Calculated properties

* trigonal Ta2TiSi3C6 [#156], applied [0001]–[11-20] shear of +2.4%: HISS calculated band gap 0.00 eV
* α-B [R-3m], +2.4% biaxial strain in the (0001) plane: DFT-r2SCAN calculated band gap 1.96 eV; vs measured: unstrained B (phase not stated): band gap = 1.55 eV (298 K)
* monoclinic CrAuSe4 [#10]: HSE03 calculated band gap 0.45 eV
* orthorhombic TiIr [#62]: DFT-HSE06 calculated band gap 0.00 eV; vs measured: TiIr (phase not stated): band gap = 0 eV (a metal, no gap)
* monoclinic Sn2Si3 [#8], using the Ge2Si3 cell parameters: HSE12s calculated band gap 0.00 eV
* tetragonal KCd2InSe4 [#121]: r2SCANh calculated band gap 1.62 eV
* tetragonal CsAgPo [#129]: PBEsol0 calculated band gap 1.56 eV
* monoclinic MoSnPt2Se8 [#10]: DFT-HSE06 calculated band gap 0.00 eV
* cubic BaCa3O4 [#221]: DFT-r2SCAN calculated band gap 2.75 eV
* trigonal Ge2S3Se [#164]: HSE06+D3(BJ) calculated band gap 1.05 eV
* rhombohedral Ti2SbS [#160]: BLYP calculated band gap 0.00 eV
* zinc-blende cadmium telluride, ε_biax = -1% in the (110) plane: DFT-HSE06 calculated band gap 1.51 eV; vs measured: unstrained CdTe (F-43m): band gap = 1.47 eV (direct)